{"compound": "N2S3O", "space_group": "Cc, monoclinic", "method": "rVV10", "remark": "without LO-TO splitting", "highest-frequency Γ mode without LO–TO splitting [cm^-1]": 1021}
{"compound": "PdSnS4 (palladium tin sulfide)", "space_group": "C2/m, monoclinic", "method": "r2SCAN+D3(BJ)", "lattice constant a [Å]": 11.25, "b [Å]": 3.603, "c [Å]": 6.185, "volumetric mass density [g/cc]": 4.764, "mean nearest-neighbour (NN) spacing [Å]": 2.425, "mean bond length at the Pd site for 6-fold coordination [Å]": 2.403}
{"compound": "intermetallic Fe2Ni2Al", "space_group": "R-3m, rhombohedral", "method": "r2SCAN+rVV10", "electronic density of states near the Fermi level (within about 0.2 eV) [states/eV per atom]": 0.793, "near-EF spin polarization [%]": -61.71, "largest single-site spin moment (m_max) [μB]": 2.837}
{"compound": "PtGeSTe", "space_group": "C2/m, monoclinic", "method": "r²SCAN", "wavenumber of the lowest-lying optical phonon at the Brillouin zone centre (negative if imaginary) [cm^-1]": 35.99}
{"compound": "Li2GaAlO4 (lithium gallium aluminum oxide)", "space_group": "I-4, tetragonal", "method": "r2SCAN0", "calculated band gap [eV]": 7.13}
{"compound": "HfVO4 (hafnium vanadium oxide)", "space_group": "I41md, tetragonal", "method": "OFR2", "electronic density of states near the Fermi level (within about 0.4 eV) [states/eV per atom]": 0.346, "near-EF spin polarization [%]": 99.57, "largest single-site spin moment (m_max) [μB]": 1.017}
{"compound": "NaCaLaBr6 (sodium calcium lanthanum bromide)", "space_group": "P3, trigonal", "method": "PET-MAD-S 1.6 (machine-learned potential)", "volume [Å³/atom]": 28.2}
{"compound": "Li3Mg2BiO6 (lithium magnesium bismuth oxide)", "space_group": "C2/m, monoclinic", "method": "MACE-MPA-0 (machine-learned potential)", "compression modulus [GPa]": 94}
{"compound": "TaNi6Sn", "space_group": "P4/mmm", "method": "rVV10", "electronic density of states near the Fermi level (within about 0.2 eV) [states/eV per atom]": 0.632}
{"compound": "Cs2AgTaSe4 (cesium silver tantalum selenide)", "space_group": "Fddd, orthorhombic", "system": "+1% [010] uniaxial strain", "method": "HSE06", "calculated band gap [eV]": 2.97}
{"compound": "CdBeSe2 (cadmium beryllium selenide)", "space_group": "I-42d, tetragonal", "method": "PBEsol", "conduction-band effective mass [mₑ]": 0.16}
{"compound": "Cu2HgPbS4 (copper mercury lead sulfide)", "space_group": "I-42m, tetragonal", "system": "under biaxial strain of +2% in the (001) plane", "method": "HSE06", "wavenumber of the lowest-lying optical phonon at the Brillouin zone centre (negative if imaginary) [cm^-1]": 46.67}